DFT results

Compound  Symmetry  Case  Method  Formation energy in the 0 charge state with the Fermi level at the valence band maximum [eV]  Formation energy in the -1 charge state with the Fermi level at the valence band maximum [eV]
CuZnGaSe3  Cm  Cu vacancy, in the growth that favours it most  r2SCAN with HSE06 band edges  0.48  0.53